Compound; Space group; Method; Energy of mixing from Ga6PAs5 and In6PAs5 in the Cm structure [meV/atom]
In3Ga3PAs5; P1; PBEsol; 18.94